Computed values

Nb₂W₃ in #166, at the lattice parameters of W₃Mo₂ by DFT (PBEsol) -> mean nearest-neighbour distance 2.703 Å, average distance from the Nb site to its 8 nearest neighbors 2.733 Å
ScAlN2 in R-3m, +2.25% shear strain between [0001] and [11-20] by DFT (PBEsol) -> mean nearest-neighbour distance 2.089 Å, shortest Sc–X distance (X in the first shell) 2.173 Å, maximum first-shell bond length around scandium 2.205 Å
L12 Ir₃Hf, +2.4% biaxial (001) strain at constant perpendicular cell length by DFT (PBEsol) -> mean nearest-neighbour distance 2.808 Å, shortest Ir–X distance (X in the first shell) 2.808 Å, maximum first-shell bond length around iridium 2.841 Å
vanadium monophosphide (VP) in #194, at the lattice parameters of TiP by DFT (r2SCAN) -> mean nearest-neighbour distance 2.466 Å, average distance from the V site to its 6 nearest neighbors 2.493 Å
KF in Fm-3m, +3% biaxial strain in the (001) plane, other dimensions held by DFT (PBEsol) -> mean nearest-neighbour distance 2.655 Å, shortest F–X distance (X in the first shell) 2.655 Å, maximum first-shell bond length around fluorine 2.734 Å
cubic strontium difluoride, +1.5% biaxial (110) strain at constant perpendicular cell length by DFT (PBEsol) -> mean nearest-neighbour distance 2.514 Å, shortest Sr–X distance (X in the first shell) 2.514 Å, maximum first-shell bond length around strontium 2.531 Å
ZnCdSe₂ in #160, at the lattice parameters of MgZnSe₂ by DFT (PBEsol) -> mean nearest-neighbour distance 2.459 Å, average distance from the Cd site to its 4 nearest neighbors 2.573 Å
ScGaN₂ in #160, at the lattice parameters of GaAlN₂ by DFT (PBEsol) -> mean nearest-neighbour distance 1.886 Å, average distance from the Sc site to its 4 nearest neighbors 1.962 Å
LaAs in Fm-3m, on the lattice of LaP by DFT (r2SCAN) -> mean nearest-neighbour distance 3.036 Å, average distance from the As site to its 6 nearest neighbors 3.036 Å
wurtzite ZnO in P63mc, +2.25% uniaxial strain along [0001], other dimensions held by DFT (PBEsol) -> mean nearest-neighbour distance 1.984 Å, shortest Zn–X distance (X in the first shell) 1.984 Å, maximum first-shell bond length around zinc 1.992 Å
strontium monosilicide (SrSi) in #63, at the lattice parameters of CaSi by DFT (PBEsol) -> mean nearest-neighbour distance 2.727 Å, average distance from the Sr site to its 15 nearest neighbors 3.440 Å
V in Im-3m, +1.5% uniaxial strain along [001], other dimensions held by DFT (PBEsol) -> mean nearest-neighbour distance 2.576 Å, shortest V–X distance (X in the first shell) 2.576 Å, maximum first-shell bond length around vanadium 2.576 Å
lanthanum carbide (LaC₂) in #139, at the lattice parameters of CaC₂ by DFT (r2SCAN) -> mean nearest-neighbour distance 1.710 Å, average distance from the La site to its 10 nearest neighbors 2.762 Å
α-zirconium, [11-20] axis strained by +2.4%, remaining dimensions unchanged by DFT (PBEsol) -> mean nearest-neighbour distance 3.157 Å, shortest Zr–X distance (X in the first shell) 3.157 Å, maximum first-shell bond length around zirconium 3.258 Å
zinc silicon nitride (ZnSiN₂) in #160, -4.5% biaxial (0001) strain at constant perpendicular cell length by DFT (PBEsol) -> mean nearest-neighbour distance 1.738 Å, shortest N–X distance (X in the first shell) 1.625 Å, maximum first-shell bond length around nitrogen 2.009 Å
yttrium hypocarbide (Y₂C) in #166, -3% biaxial (0001) strain at constant perpendicular cell length by DFT (PBEsol) -> mean nearest-neighbour distance 2.410 Å, shortest Y–X distance (X in the first shell) 2.410 Å, maximum first-shell bond length around yttrium 2.410 Å